Calculated properties

| Compound | Symmetry | Theory | Result |
|---|---|---|---|
| scandium gallium oxide (ScGaO$_{3}$) | R-3, #148 | DFT-r2SCAN | density 5.08 g/cm³; energy above competing phases 56 meV/atom; cohesive energy 5.99 eV/atom |
| europium scandium antimonide (EuScSb) | I4/mmm, #139 | r2SCAN+rVV10 | density 6.27 g/cm³; energy above competing phases -24 meV/atom; cohesive energy 4.18 eV/atom; states at Fermi level 0.62 per eV per atom |
| Sr3Pd2As2 | C2/m | DFT-r2SCAN | density 4.85 g/cm³; cohesive energy 3.62 eV/atom; states at Fermi level 0.27 per eV per atom |
| Th$_{3}$Ni$_{2}$B$_{2}$C$_{3}$ | I4/mmm, #139 | DFT-r2SCAN | density 10.01 g/cm³; energy above competing phases 7 meV/atom; cohesive energy 6.76 eV/atom; states at Fermi level 0.45 per eV per atom |
| Cs-Cd compound CsCd | R-3m, #166 | optB86b-vdW | density 3.78 g/cm³; states at Fermi level 0.70 per eV per atom |
| calcium scandium silicide (CaScSi) | Pnma, #62 | DFT-r2SCAN | density 2.61 g/cm³; energy above competing phases 88 meV/atom; cohesive energy 4.16 eV/atom; states at Fermi level 0.60 per eV per atom |
| Hf-W-Au compound HfW$_{2}$Au | P4/nmm, #129 | r2SCAN+rVV10 | density 17.99 g/cm³; energy above competing phases 68 meV/atom; cohesive energy 7.05 eV/atom; states at Fermi level 0.33 per eV per atom |
| PdS$_{6}$Cl$_{2}$ | P2$_{1}$/c, #14 | vdW-DF3-opt2 | density 2.49 g/cm³; energy above competing phases 37 meV/atom |